Simulation summary

ZrW$_2$Cr$_2$MoN$_6$ [P312] was studied in DFT (PBEsol), where its formation energy equals -0.68 eV atom⁻¹.
CaLa3InSnGe4 [Pm] was studied in BEEF-vdW, where its formation energy equals -0.72 eV atom⁻¹.
Within DFT (PBEsol), Sc$_6$S$_5$ [C2/m] is found to have a formation energy of -1.86 eV atom⁻¹.
Within DFT (PBEsol), Mn$_2$ZnC [R$\bar{3}$m] is found to have a formation energy of -0.09 eV atom⁻¹.
Ba$_2$SrAl$_2$As$_4$ [C2/m] was studied in r2SCAN+D3(BJ) (remark: doubtful: it includes the strain energy of another functional's geometry), where its formation energy equals -1.16 eV atom⁻¹.
Within SevenNet-0 (machine-learned potential), a freestanding sheet of PtTa$_2$S$_2$Se$_4$ [C2/m] (layer count 1) (remark: doubtful: it includes the strain energy of another functional's geometry) is found to have a formation energy of -0.77 eV atom⁻¹.
Within r2SCAN+rVV10, a freestanding sheet of TiHf$_2$S$_6$ [P$\bar{3}$1m] (layer count 1) is found to have a formation energy of -1.70 eV atom⁻¹.
Within DFT (PBEsol), V$_2$SnO$_6$ [P$\bar{3}$1m] is found to have a formation energy of -2.16 eV atom⁻¹.